First-principles data

amorphous ternary oxide containing indium and zinc in a mole ratio of 2 to 1, In atom (bonded to 6 O at 2.12 to 2.40 Å), quenched structure 4, no defects by r2SCAN with semicore states (remark: such values missed their lab check, which had only other elements; a learned potential made the glass) -> quadrupole coupling constant C_Q of ¹¹⁵In -245 MHz
amorphous ternary oxide containing indium and zinc in a mole ratio of 1 to 1, In atom (bonded to 5 O and 1 H; to 5 O without the defect; 2.07 Å from the defect) at an O vacancy holding two H (charge 0; as two H on metals; the missing O was bonded to 3 In and 1 Zn; nearest metals Zn at 1.9 Å, In at 2.1 Å, In at 2.2 Å, In at 2.8 Å and In at 3.0 Å) by LAK on r2SCAN geometries (remark: such values missed their lab check, which had only other elements; a learned potential made the glass) -> quadrupole coupling constant C_Q of ¹¹⁵In -121 MHz